crystal	symmetry	case	functional	remark	result
Mo	#229	$\mathrm{Br_{i}}$ migration	PBEsol + harmonic transition-state theory on rescaled r2SCAN geometries and vibrations	not checked against measurements; the small cell strains the interstitial, raising its energy; the small cell strains the saddle, raising its energy; rough, as the barrier is comparable to kT; most of the impurity would be trapped at vacancies, so a measured diffusivity would be lower	log₁₀ D (D in m²/s) at 100 °C -8.6; log₁₀ D (D in m²/s) at 400 °C -8.3; log₁₀ D (D in m²/s) at 800 °C -8.2; activation energy for diffusion from the Arrhenius slope at 400 °C 0.05 eV; base-10 logarithm of the Arrhenius prefactor for diffusion in m²/s at 400 °C -8.0
Rh	#225	$\mathrm{Ar_{i}}$ migration	r2SCAN + harmonic transition-state theory	not checked against measurements; the small cell strains the interstitial, raising its energy; the small cell strains the saddle, raising its energy; most of the impurity would be trapped at vacancies, so a measured diffusivity would be lower	log₁₀ D (D in m²/s) at 100 °C -14.7; log₁₀ D (D in m²/s) at 400 °C -11.0; log₁₀ D (D in m²/s) at 800 °C -9.3; activation energy for diffusion from the Arrhenius slope at 400 °C 0.61 eV; base-10 logarithm of the Arrhenius prefactor for diffusion in m²/s at 400 °C -6.4
tantalum nitride (Ta$_2$N)	#162	$\mathrm{H_{i}}$ migration, tunneling neglected, along the fastest diffusion direction, which lies in the (001) plane	r2SCAN + harmonic transition-state theory	not checked against measurements; reaching this path from the most stable site may cost more	log₁₀ D (D in m²/s) at 100 °C -13.5; log₁₀ D (D in m²/s) at 400 °C -10.3; log₁₀ D (D in m²/s) at 800 °C -9.0; activation energy for diffusion from the Arrhenius slope at 400 °C 0.50 eV; base-10 logarithm of the Arrhenius prefactor for diffusion in m²/s at 400 °C -6.6
Al	#225	$\mathrm{B_{i}}$ migration	r2SCAN+rVV10 + harmonic transition-state theory on rescaled r2SCAN geometries and vibrations	the same calculation in r2SCAN missed its lab check on diffusivities	log₁₀ D (D in m²/s) at 100 °C -19.8; log₁₀ D (D in m²/s) at 400 °C -13.5; log₁₀ D (D in m²/s) at 800 °C -10.5; activation energy for diffusion from the Arrhenius slope at 400 °C 1.06 eV; base-10 logarithm of the Arrhenius prefactor for diffusion in m²/s at 400 °C -5.6
Ru	#194	$\mathrm{O_{i}}$ migration, slowest diffusion direction, parallel to the (001) plane	r2SCAN + harmonic transition-state theory	this method missed its lab check on diffusivities; reaching this path from the most stable site may cost more	log₁₀ D (D in m²/s) at 100 °C -25.7; log₁₀ D (D in m²/s) at 400 °C -17.0; log₁₀ D (D in m²/s) at 800 °C -13.0; activation energy for diffusion from the Arrhenius slope at 400 °C 1.44 eV; base-10 logarithm of the Arrhenius prefactor for diffusion in m²/s at 400 °C -6.2
Ti-Al compound TiAl$_3$	#139	$\mathrm{N_{i}}$ migration, in the (001) plane, along the fastest axis	r2SCAN+rVV10 + harmonic transition-state theory on rescaled r2SCAN geometries and vibrations	not checked against measurements	log₁₀ D (D in m²/s) at 100 °C -26.2; log₁₀ D (D in m²/s) at 400 °C -17.3; log₁₀ D (D in m²/s) at 800 °C -13.1; activation energy for diffusion from the Arrhenius slope at 400 °C 1.48 eV; base-10 logarithm of the Arrhenius prefactor for diffusion in m²/s at 400 °C -6.2
Ru-Al compound RuAl	#221	$\mathrm{B_{i}}$ migration	r2SCAN + harmonic transition-state theory	not checked against measurements	log₁₀ D (D in m²/s) at 100 °C -24.4; log₁₀ D (D in m²/s) at 400 °C -16.0; log₁₀ D (D in m²/s) at 800 °C -12.1; activation energy for diffusion from the Arrhenius slope at 400 °C 1.39 eV; base-10 logarithm of the Arrhenius prefactor for diffusion in m²/s at 400 °C -5.6
iridium silicide (IrSi)	#62	$\mathrm{C_{i}}$ migration, ∥ [001], fastest axis	r2SCAN + harmonic transition-state theory	not checked against measurements	log₁₀ D (D in m²/s) at 100 °C -27.2; log₁₀ D (D in m²/s) at 400 °C -17.7; log₁₀ D (D in m²/s) at 800 °C -13.3; activation energy for diffusion from the Arrhenius slope at 400 °C 1.57 eV; base-10 logarithm of the Arrhenius prefactor for diffusion in m²/s at 400 °C -5.9
Cu	#225	$\mathrm{Ar_{i}}$ migration, host Cu pushed off its site and replaced by Ar in the relaxed initial state	r2SCAN + harmonic transition-state theory	not checked against measurements; the small cell strains the interstitial, raising its energy; the small cell strains the saddle, raising its energy; most of the impurity would be trapped at vacancies, so a measured diffusivity would be lower; reaching this path from the most stable site may cost more	log₁₀ D (D in m²/s) at 100 °C -13.8; log₁₀ D (D in m²/s) at 400 °C -11.0; log₁₀ D (D in m²/s) at 800 °C -9.6; activation energy for diffusion from the Arrhenius slope at 400 °C 0.49 eV; base-10 logarithm of the Arrhenius prefactor for diffusion in m²/s at 400 °C -7.3
Ni	#225	$\mathrm{Cl_{i}}$ migration, FM spin configuration	PBEsol + harmonic transition-state theory on rescaled RPBE geometries and vibrations	not checked against measurements; most of the impurity would be trapped at vacancies, so a measured diffusivity would be lower	log₁₀ D (D in m²/s) at 100 °C -15.2; log₁₀ D (D in m²/s) at 400 °C -11.2; log₁₀ D (D in m²/s) at 800 °C -9.4; activation energy for diffusion from the Arrhenius slope at 400 °C 0.65 eV; base-10 logarithm of the Arrhenius prefactor for diffusion in m²/s at 400 °C -6.3
tantalum boride (TaB$_2$)	#191	$\mathrm{H_{i}}$ migration, tunneling neglected, along the fastest diffusion direction, which lies in the (001) plane	r2SCAN + harmonic transition-state theory	not checked against measurements; the real crystal is probably full of vacancies, unlike this ideal one; most of the impurity would be trapped at vacancies, so a measured diffusivity would be lower	log₁₀ D (D in m²/s) at 100 °C -12.3; log₁₀ D (D in m²/s) at 400 °C -9.7; log₁₀ D (D in m²/s) at 800 °C -8.5; activation energy for diffusion from the Arrhenius slope at 400 °C 0.43 eV; base-10 logarithm of the Arrhenius prefactor for diffusion in m²/s at 400 °C -6.5
CuAl2	I4/mcm	C migration by the interstitial mechanism, in the slowest direction, within the (001) plane	r2SCAN + harmonic transition-state theory	not checked against measurements	log₁₀ D (D in m²/s) at 100 °C -34.6; log₁₀ D (D in m²/s) at 400 °C -21.7; log₁₀ D (D in m²/s) at 800 °C -15.7; activation energy for diffusion from the Arrhenius slope at 400 °C 2.15 eV; base-10 logarithm of the Arrhenius prefactor for diffusion in m²/s at 400 °C -5.6
Ru-Al compound Ru$_2$Al$_3$	#139	$\mathrm{N_{i}}$ migration, in the (001) plane, along the fastest axis	r2SCAN+rVV10 + harmonic transition-state theory on rescaled r2SCAN geometries and vibrations	not checked against measurements; reaching this path from the most stable site may cost more	log₁₀ D (D in m²/s) at 100 °C -25.3; log₁₀ D (D in m²/s) at 400 °C -16.8; log₁₀ D (D in m²/s) at 800 °C -12.8; activation energy for diffusion from the Arrhenius slope at 400 °C 1.41 eV; base-10 logarithm of the Arrhenius prefactor for diffusion in m²/s at 400 °C -6.2
Ir-Al compound IrAl	#221	$\mathrm{H_{i}}$ migration, ignoring quantum-mechanical tunneling	PBEsol + harmonic transition-state theory on rescaled r2SCAN geometries and vibrations	not checked against measurements; the real crystal is probably full of vacancies, unlike this ideal one; most of the impurity would be trapped at vacancies, so a measured diffusivity would be lower	log₁₀ D (D in m²/s) at 100 °C -14.8; log₁₀ D (D in m²/s) at 400 °C -10.9; log₁₀ D (D in m²/s) at 800 °C -9.2; activation energy for diffusion from the Arrhenius slope at 400 °C 0.64 eV; base-10 logarithm of the Arrhenius prefactor for diffusion in m²/s at 400 °C -6.2
Ir	#225	$\mathrm{Cl_{i}}$ migration	PBEsol + harmonic transition-state theory on rescaled r2SCAN geometries and vibrations	not checked against measurements; the small cell strains the interstitial, raising its energy; the small cell strains the saddle, raising its energy; most of the impurity would be trapped at vacancies, so a measured diffusivity would be lower	log₁₀ D (D in m²/s) at 100 °C -33.1; log₁₀ D (D in m²/s) at 400 °C -21.1; log₁₀ D (D in m²/s) at 800 °C -15.6; activation energy for diffusion from the Arrhenius slope at 400 °C 1.98 eV; base-10 logarithm of the Arrhenius prefactor for diffusion in m²/s at 400 °C -6.3
Ti2AlC	P63/mmc	B migration by the interstitial mechanism, in the fastest direction, within the (001) plane	r2SCAN + harmonic transition-state theory	not checked against measurements	log₁₀ D (D in m²/s) at 100 °C -21.0; log₁₀ D (D in m²/s) at 400 °C -14.4; log₁₀ D (D in m²/s) at 800 °C -11.3; activation energy for diffusion from the Arrhenius slope at 400 °C 1.10 eV; base-10 logarithm of the Arrhenius prefactor for diffusion in m²/s at 400 °C -6.1
zirconium carbide (ZrC)	#225	$\mathrm{H_{i}}$ migration, ignoring quantum-mechanical tunneling	r2SCAN+rVV10 + harmonic transition-state theory on rescaled r2SCAN geometries and vibrations	not checked against measurements; most of the impurity would be trapped at vacancies, so a measured diffusivity would be lower	log₁₀ D (D in m²/s) at 100 °C -15.2; log₁₀ D (D in m²/s) at 400 °C -11.5; log₁₀ D (D in m²/s) at 800 °C -9.8; activation energy for diffusion from the Arrhenius slope at 400 °C 0.62 eV; base-10 logarithm of the Arrhenius prefactor for diffusion in m²/s at 400 °C -6.9
Pd	Fm-3m	S migration by the interstitial mechanism	RPBE + harmonic transition-state theory on rescaled r2SCAN geometries and vibrations	not checked against measurements; run without spin, though r2SCAN would give the crystal moments; most of the impurity would be trapped at vacancies, so a measured diffusivity would be lower	log₁₀ D (D in m²/s) at 100 °C -20.0; log₁₀ D (D in m²/s) at 400 °C -13.8; log₁₀ D (D in m²/s) at 800 °C -11.0; activation energy for diffusion from the Arrhenius slope at 400 °C 1.03 eV; base-10 logarithm of the Arrhenius prefactor for diffusion in m²/s at 400 °C -6.1
added oxygen atom in amorphous TiN	-	averaged over cells, tunneling neglected	PBEsol + harmonic transition-state theory on rescaled r2SCAN geometries and vibrations	not checked against measurements; a most stable site has a host atom moved to another place, and a lower one may have been missed; leaves out a cell with no converged saddle; for H in metallic glasses such barriers are mostly above the measured ones; a learned potential made the glass; may be off by several orders of magnitude	log₁₀(D/m² s⁻¹) at 25 °C -64.5; log₁₀(D/m² s⁻¹) at 100 °C -52.9; log₁₀(D/m² s⁻¹) at 400 °C -32.4
molybdenum nitride (MoN)	#62	$\mathrm{H_{i}}$ migration, without tunneling correction, fastest diffusion direction [010]	RPBE + harmonic transition-state theory on rescaled r2SCAN geometries and vibrations	not checked against measurements; most of the impurity would be trapped at vacancies, so a measured diffusivity would be lower	log₁₀ D (D in m²/s) at 100 °C -16.1; log₁₀ D (D in m²/s) at 400 °C -11.5; log₁₀ D (D in m²/s) at 800 °C -9.4; activation energy for diffusion from the Arrhenius slope at 400 °C 0.76 eV; base-10 logarithm of the Arrhenius prefactor for diffusion in m²/s at 400 °C -5.8
rhodium silicide (RhSi)	#62	$\mathrm{O_{i}}$ migration, transport along [100], the axis of lowest mobility	r2SCAN + harmonic transition-state theory	not checked against measurements; rough, as the barrier is comparable to kT	log₁₀ D (D in m²/s) at 100 °C -25.8; log₁₀ D (D in m²/s) at 400 °C -17.0; log₁₀ D (D in m²/s) at 800 °C -12.9; activation energy for diffusion from the Arrhenius slope at 400 °C 1.46 eV; base-10 logarithm of the Arrhenius prefactor for diffusion in m²/s at 400 °C -6.1
added oxygen atom in amorphous Ta$_{36}$Si$_{14}$N$_{50}$	-	averaged over cells, tunneling neglected	RPBE + harmonic transition-state theory on rescaled r2SCAN geometries and vibrations	not checked against measurements; one hop may have a higher saddle; the chain of hops may not join up in DFT; the glass itself settled at a site, which makes this unsure; a cell of the glass isn't fully settled; leaves out a cell with no converged saddle; for H in metallic glasses such barriers are mostly above the measured ones; a learned potential made the glass; may be off by several orders of magnitude	log₁₀(D/m² s⁻¹) at 25 °C -48.0; log₁₀(D/m² s⁻¹) at 100 °C -39.7; log₁₀(D/m² s⁻¹) at 400 °C -25.0
zirconium nitride (ZrN)	#225	$\mathrm{Cl_{i}}$ migration, host N pushed off its site and replaced by Cl in the relaxed initial state	PBEsol + harmonic transition-state theory on rescaled r2SCAN geometries and vibrations	not checked against measurements; the small cell strains the interstitial, raising its energy; the small cell strains the saddle, raising its energy; most of the impurity would be trapped at vacancies, so a measured diffusivity would be lower	log₁₀ D (D in m²/s) at 100 °C -36.6; log₁₀ D (D in m²/s) at 400 °C -23.5; log₁₀ D (D in m²/s) at 800 °C -17.4; activation energy for diffusion from the Arrhenius slope at 400 °C 2.18 eV; base-10 logarithm of the Arrhenius prefactor for diffusion in m²/s at 400 °C -7.1
Rh-Al compound RhAl	#221	$\mathrm{N_{i}}$ migration	r2SCAN + harmonic transition-state theory	not checked against measurements; most of the impurity would be trapped at vacancies, so a measured diffusivity would be lower	log₁₀ D (D in m²/s) at 100 °C -9.1; log₁₀ D (D in m²/s) at 400 °C -8.1; log₁₀ D (D in m²/s) at 800 °C -7.7; activation energy for diffusion from the Arrhenius slope at 400 °C 0.16 eV; base-10 logarithm of the Arrhenius prefactor for diffusion in m²/s at 400 °C -7.0
TiN	Fm-3m	B migration by the interstitial mechanism	PBEsol + harmonic transition-state theory on rescaled r2SCAN geometries and vibrations	not checked against measurements; most of the impurity would be trapped at vacancies, so a measured diffusivity would be lower	log₁₀ D (D in m²/s) at 100 °C -24.2; log₁₀ D (D in m²/s) at 400 °C -16.4; log₁₀ D (D in m²/s) at 800 °C -12.9; activation energy for diffusion from the Arrhenius slope at 400 °C 1.28 eV; base-10 logarithm of the Arrhenius prefactor for diffusion in m²/s at 400 °C -6.8
Al-Sc compound Al$_3$Sc	#221	$\mathrm{Cl_{i}}$ migration	r2SCAN+rVV10 + harmonic transition-state theory on rescaled r2SCAN geometries and vibrations	not checked against measurements; most of the impurity would be trapped at vacancies, so a measured diffusivity would be lower	log₁₀ D (D in m²/s) at 100 °C -14.1; log₁₀ D (D in m²/s) at 400 °C -11.0; log₁₀ D (D in m²/s) at 800 °C -9.7; activation energy for diffusion from the Arrhenius slope at 400 °C 0.50 eV; base-10 logarithm of the Arrhenius prefactor for diffusion in m²/s at 400 °C -7.3
Ti	P63/mmc	O migration by the interstitial mechanism, in the fastest direction, nearly isotropic	r2SCAN+rVV10 + harmonic transition-state theory on rescaled r2SCAN geometries and vibrations	the same calculation in r2SCAN missed its lab check on diffusivities	log₁₀ D (D in m²/s) at 100 °C -37.1; log₁₀ D (D in m²/s) at 400 °C -23.3; log₁₀ D (D in m²/s) at 800 °C -16.9; activation energy for diffusion from the Arrhenius slope at 400 °C 2.30 eV; base-10 logarithm of the Arrhenius prefactor for diffusion in m²/s at 400 °C -6.1
NiSi	Pnma	F migration by the interstitial mechanism, on the way F takes a site of Si and pushes that atom out, in the slowest direction, along [100]	r2SCAN+rVV10 + harmonic transition-state theory on rescaled r2SCAN geometries and vibrations	not checked against measurements; most of the impurity would be trapped at vacancies, so a measured diffusivity would be lower	log₁₀ D (D in m²/s) at 100 °C -17.2; log₁₀ D (D in m²/s) at 400 °C -12.5; log₁₀ D (D in m²/s) at 800 °C -10.4; activation energy for diffusion from the Arrhenius slope at 400 °C 0.77 eV; base-10 logarithm of the Arrhenius prefactor for diffusion in m²/s at 400 °C -6.7
TiSi2	Fddd	N migration by the interstitial mechanism, with a the shortest axis and c the longest, in the slowest direction, along [001]	RPBE + harmonic transition-state theory on rescaled r2SCAN geometries and vibrations	not checked against measurements	log₁₀ D (D in m²/s) at 100 °C -18.2; log₁₀ D (D in m²/s) at 400 °C -13.0; log₁₀ D (D in m²/s) at 800 °C -10.6; activation energy for diffusion from the Arrhenius slope at 400 °C 0.86 eV; base-10 logarithm of the Arrhenius prefactor for diffusion in m²/s at 400 °C -6.6
added chlorine atom in amorphous Ti$_{42}$Si$_8$N$_{50}$	-	averaged over cells, tunneling neglected	PBEsol + harmonic transition-state theory on rescaled r2SCAN geometries and vibrations	not checked against measurements; a most stable site has a host atom moved to another place, and a lower one may have been missed; the glass itself settled at a site, which makes this unsure; a site's energy may be too low, if the glass itself settled; the glass itself settled at a saddle, which makes this unsure; mostly host atoms move at a saddle, so the prefactor is poor; for H in metallic glasses such barriers are mostly above the measured ones; a learned potential made the glass; may be off by several orders of magnitude	log₁₀(D/m² s⁻¹) at 25 °C -68.7; log₁₀(D/m² s⁻¹) at 100 °C -56.3; log₁₀(D/m² s⁻¹) at 400 °C -34.3
Ti2AlN	P63/mmc	H migration by the interstitial mechanism, no tunneling, in the fastest direction, within the (001) plane	r2SCAN + harmonic transition-state theory	not checked against measurements	log₁₀ D (D in m²/s) at 100 °C -12.2; log₁₀ D (D in m²/s) at 400 °C -9.6; log₁₀ D (D in m²/s) at 800 °C -8.4; activation energy for diffusion from the Arrhenius slope at 400 °C 0.43 eV; base-10 logarithm of the Arrhenius prefactor for diffusion in m²/s at 400 °C -6.4
titanium boride (TiB$_2$)	#191	$\mathrm{H_{i}}$ migration, tunneling neglected, along the fastest diffusion direction, which lies in the (001) plane	PBEsol + harmonic transition-state theory on rescaled r2SCAN geometries and vibrations	not checked against measurements	log₁₀ D (D in m²/s) at 100 °C -14.5; log₁₀ D (D in m²/s) at 400 °C -11.1; log₁₀ D (D in m²/s) at 800 °C -9.5; activation energy for diffusion from the Arrhenius slope at 400 °C 0.56 eV; base-10 logarithm of the Arrhenius prefactor for diffusion in m²/s at 400 °C -6.9